Calculated properties

Within r²SCAN+rVV10, polar orthorhombic ZrO2 (space group 29) with cation-site Er at 6.25% and compensating O vacancies on 1.56% of the O sublattice ((111) film at -2% biaxial strain, one quasi-random Zr30Er2O63 cell, single domain, axis 1 the long one and 3 along the polarization as counted from fluorite) is found to have a clamped-ion piezoelectric constant e33 of 0.62 C/m², an internal-strain part of the piezoelectric constant e33 of -2.66 C/m² and a clamped-ion elastic constant C33 of 438 GPa.

Within r²SCAN+rVV10, N-substituted o-HfO2 (Pca2₁, polar) with N on 3.12% of anion sites and compensating vacancies on 1.56% of O sites ((111) film at +2% biaxial strain, Hf32O61N2 cell, single domain, axis 1 the long one and 3 along the polarization as counted from fluorite) is found to have a clamped-ion piezoelectric constant e33 of 0.57 C/m², an internal-strain part of the piezoelectric constant e33 of -1.76 C/m² and a clamped-ion elastic constant C33 of 436 GPa.